First-principles data

TaSn3S8 [C2/m], Cl substituting for S (site 3 of 4), 1 in 24
functional: rVV10
DOS near E<sub>F</sub> (about ±0.4 eV): 0.216 states/eV per atom

CuInGa4O8 [F-43m], neutral Ga vacancy, 28-atom cell
functional: r2SCAN
DOS near E<sub>F</sub> (about ±0.4 eV): 0.163 states/eV per atom
spin polarization near E<sub>F</sub>: -85.51 %
total spin moment m<sub>s</sub> of the cell: 3 Bohr magnetons
maximum atom-resolved spin moment: 0.793 Bohr magnetons